Formula & Symmetry & Functional & Interband ε2 (3 eV) & Interband ε2 (5 eV) \\
\hline
La5Cu2Ag5 & C2/m & r2SCAN meta-GGA & 7.4 & 4.9 \\